DFT results

AlBiInO6Sb (#146), 2 GPa | DFT-HSE06 | computed band-gap energy: 4.31 eV
Ge3PtS4Se2Te2 (#1) | B3PW91 (remark: doubtful) | computed band-gap energy: 0.96 eV